Computed values

formula  system  theory  remark  transition-state Mo–O bond length for the bond being broken [Å]  q_Bader(ads) at the TS [e]  ZPE(TS) − ZPE(reactant state) [eV]
MoO2* → MoO* + O* on Mo(110) precovered with 10.7 O/nm²  periodic surface cell of 1.12 square nanometres  rev-vdW-DF2  the layer has a lower arrangement that the search missed; the barrier may be too high, as the path starts above the reactants' lowest state; the saddle has no imaginary mode on a rigid slab; the layer rearranges into a higher form than its reference, and a lower one may exist; the barrier may be too low, as DFT didn't follow the whole path  2.87  -1.63  -0.02